Simulation summary

freestanding ZrO₂ membrane with (101) faces and 5 cation layers, derived from the tetragonal P42/nmc polymorph, indexing cell: 3.6 × 3.6 × 5.2 Å, supercell: 2×1, surfaces: bare by r2SCAN+rVV10 (remark: not checked against measurements; the k-mesh can miss a band edge) → electron affinity from the bulk CBM, averaged over both surfaces 2.99 eV
freestanding HfO₂ membrane with (101) faces and 8 cation layers, derived from the polar oIII polymorph (Pca2_1), unpassivated film, in-plane lattice biaxially strained by +1.5%, c is the polar axis by HSE06 on r2SCAN+rVV10 geometries (remark: not checked against measurements; it may have no barrier to the lower form; only metastable; the k-mesh can miss a band edge) → EA (bulk band edge, positive polar face) 0.33 eV, Eea relative to the bulk conduction-band edge (negatively polarised face) 2.56 eV
antipolar o-Hf₀.₅Zr₀.₅O₂ (100) film (Pbca, freestanding, 6 cation layers thick), bare slab biaxially strained by -1.5%, Hf and Zr on alternating cation planes, indices based on a 10.0 × 5.2 × 5.1 Å unit cell by HSE06 on r2SCAN+rVV10 geometries (remark: not checked against measurements; the k-mesh can miss a band edge) → electron affinity (EA) from the bulk conduction band minimum, higher-vacuum-level face 3.12 eV, EA (bulk band edge, lower-vacuum-level surface) 2.80 eV